Simulation summary

[B2GP-PLYP-D3(BJ)//ωB97X-D3(BJ)] the gas-phase dissociative ionization e⁻ + InMe2(SiMe3) → InMe(SiMe3)⁺ + CH3 + 2 e⁻ (remark: not checked against measurements): 0 K thermochemical limit for the reaction = 7.88 eV
[PBE0-D3(BJ)//ωB97X-D3(BJ)] gas-phase dissociative ionization e⁻ + AlMe2(CH2tBu) → AlMe(CH2tBu) + CH3⁺ + 2 e⁻ (remark: not checked against measurements): 0 K thermochemical limit for the reaction = 13.34 eV
[ωB97M-V//ωB97X-D3(BJ)] gas-phase dissociative electron attachment e⁻ + NEtMe2 → CH3N(CH2)CH2CH3⁻ + H, parent molecule: ethyldimethylamine (remark: not checked against measurements): 0 K thermochemical limit for the reaction = 4.20 eV
[r2SCAN-D4//ωB97X-D3(BJ)] gas-phase dissociative ionization e⁻ + BMeBr → BBr⁺ + CH3 + 2 e⁻ (remark: not checked against measurements): 0 K thermochemical limit for the reaction = 12.36 eV
[CCSD(T)//ωB97X-D3(BJ)] the gas-phase dissociative electron attachment e⁻ + Sb(iPr)Cl2 → SbCl2 + iPr⁻ (remark: not checked against measurements): 0 K thermochemical limit for the reaction = 2.56 eV
[r2SCAN-D4//ωB97X-D3(BJ)] gas-phase dissociative ionization e⁻ + GaMe(iPr) → Ga(iPr)⁺ + CH3 + 2 e⁻ (remark: not checked against measurements): 0 K thermochemical limit for the reaction = 8.38 eV
[CCSD(T)//ωB97X-D3(BJ)] gas-phase dissociative electron attachment e⁻ + SnMe(OH) → Sn(OH) + CH3⁻ (remark: not checked against measurements): 0 K thermochemical limit for the reaction = 2.42 eV
[r2SCAN-D4//ωB97X-D3(BJ)] the gas-phase dissociative electron attachment e⁻ + Sn(NMe2) → Sn⁻ + NMe2 (remark: not checked against measurements): 0 K thermochemical limit for the reaction = 1.08 eV
[r2SCAN-D4//ωB97X-D3(BJ)] the gas-phase ion-pair formation e⁻ + ZnMe(SH) → ZnMe⁺ + SH⁻ + e⁻ (remark: not checked against measurements): 0 K thermochemical limit for the reaction = 8.88 eV
[CCSD(T)//ωB97X-D3(BJ)] the gas-phase dissociative electron attachment e⁻ + TeH(NCO) → TeH⁻ + NCO (remark: not checked against measurements): 0 K thermochemical limit for the reaction = 0.42 eV
[PBE0-D3(BJ)//ωB97X-D3(BJ)] Cl atom elimination from HfCl2(NH2)2 upon gas-phase electron capture to leave the HfCl(NH2)2⁻ anion (remark: not checked against measurements): 0 K thermochemical limit for the reaction = 4.84 eV
[B2GP-PLYP-D3(BJ)//ωB97X-D3(BJ)] electron-induced dipolar dissociation of gaseous TaHCl2 into Cl⁻ and TaHCl⁺ (remark: not checked against measurements): 0 K thermochemical limit for the reaction = 9.22 eV